| Crystal | Theory | VBO (film − the substrate) [eV] | CBO (film − the substrate) [eV] |
|---|---|---|---|
| cubic KHgF₃(100)/tetragonal BaZrN₂(001) | r²SCAN+rVV10 with HSE06 band edges | -1.78 | -1.60 |
| triclinic CaGe₂O₅(100)/t-ZrO₂(101) | r²SCAN+rVV10 with HSE06 band edges | -1.01 | -2.03 |
| R-3c AlF3(10-14) on Fddd Sc2Te3(001) | r²SCAN+rVV10 with HSE06 band edges | -7.99 | 2.43 |
| cubic CuCl(110)/hexagonal BN(0001) | r²SCAN+rVV10 with HSE06 band edges | 1.45 | -1.71 |